PBEsol gives in-plane diffusion of the O interstitial within the (011) twin boundary in MnP-type NiSi (remark: not checked against measurements; some host atoms leave their sites in the lowest form) a segregation energy from the same defect in bulk NiSi (negative if bound) of -0.45 eV.